Computed values

At the hybrid DFT (HSE06) level, KLaCr2O6 [P4/mmm] shows a magnetic moment of 0.4 μB per atom.